Computed values

HSE06 at r2SCAN's lattice predicts that Al on Sc's site next to a vacancy of O in cubic Sc2O3 (Ia-3) (charge +1, C1 symmetry, atom: the defect's Al, with 5 O as neighbours) has a single-atom (Einstein) wavenumber (stiffest axis, with all other atoms held) of 428 cm-1. r²SCAN predicts that a Be dopant on a Si site neighboring an O interstitial (Be_Si–O_i) in 4H-SiC (4H polytype, charge 0, Cs symmetry, atom: the defect's O, with 1 Be and 2 C as neighbours) has a single-atom (Einstein) wavenumber (stiffest axis, with all other atoms held) of 768 cm-1, a single-atom (Einstein) wavenumber (middle axis, with all other atoms held) of 478 cm-1 and a single-atom (Einstein) wavenumber (softest axis, with all other atoms held) of 273 cm-1. r²SCAN gives a Si dopant on an Al site neighboring a vacant Al site (Si_Al–Va_Al) in wurtzite AlN (charge 0, C1 symmetry, atom: the defect's Si, with 4 N as neighbours) a single-atom (Einstein) wavenumber (stiffest axis, with all other atoms held) of 629 cm-1, a single-atom (Einstein) wavenumber (middle axis, with all other atoms held) of 525 cm-1 and a single-atom (Einstein) wavenumber (softest axis, with all other atoms held) of 515 cm-1. r²SCAN gives a N dopant on a S site neighboring an O dopant on a S site (N_S–O_S) in 2H-MoS2 (P6_3/mmc, no. 194) (2H polytype, at the measured lattice, charge -1, C3v symmetry, atom: the defect's N, with 3 Mo and 1 O as neighbours) a single-atom (Einstein) wavenumber (stiffest axis, with all other atoms held) of 610 cm-1, a single-atom (Einstein) wavenumber (middle axis, with all other atoms held) of 523 cm-1 and a single-atom (Einstein) wavenumber (softest axis, with all other atoms held) of 519 cm-1. r²SCAN gives a Zr dopant on a La site neighboring a H interstitial (Zr_La–H_i) in A-La2O3 (charge 0, C1 but nearly Cs symmetry, atom: the defect's H, with 6 La and 6 O as neighbours) (remark: the structure may be metastable in r2SCAN) a single-atom (Einstein) wavenumber (stiffest axis, with all other atoms held) of 1058 cm-1, a single-atom (Einstein) wavenumber (middle axis, with all other atoms held) of 907 cm-1 and a single-atom (Einstein) wavenumber (softest axis, with all other atoms held) of 785 cm-1. r²SCAN predicts that a Ga dopant on a Si site neighboring a S dopant on an O site (Ga_Si–S_O) in alpha-quartz SiO2 (P3_221, no. 154) (charge +2, C1 symmetry, atom: the defect's S, with 1 O and 1 Si as neighbours) has a single-atom (Einstein) wavenumber (stiffest axis, with all other atoms held) of 539 cm-1, a single-atom (Einstein) wavenumber (middle axis, with all other atoms held) of 313 cm-1 and a single-atom (Einstein) wavenumber (softest axis, with all other atoms held) of 157 cm-1. r²SCAN gives B on Ga's site next to Mn on Ga's site in wurtzite GaN (P63mc) (charge 0, C1 symmetry, atom: the defect's B, with 4 N as neighbours) a single-atom (Einstein) wavenumber (stiffest axis, with all other atoms held) of 659 cm-1, a single-atom (Einstein) wavenumber (middle axis, with all other atoms held) of 619 cm-1 and a single-atom (Einstein) wavenumber (softest axis, with all other atoms held) of 603 cm-1. PBEsol at r2SCAN's lattice gives a P dopant on an Al site (P_Al) in alpha-Al2O3 (charge -4, C1 symmetry, atom: the defect's P, with 2 O and 2 Al as neighbours) a single-atom (Einstein) wavenumber (stiffest axis, with all other atoms held) of 445 cm-1.